DFT results

Na3AgF7 in Cm, #8 | HSE06 | calculated band gap E_g 1.18 eV
Y2Au8Ga in Immm | r²SCAN | ħω_p 4.90 eV | Fermi velocity v_F (rms) 7.24 ×10⁵ m/s | resistivity–mean free path product (ρλ) 16.0 ×10⁻¹⁶ Ω m² | lowest plasma frequency ω_p 4.15 eV | ω_p,max 5.38 eV | best-axis ρλ 13.6 ×10⁻¹⁶ Ω m²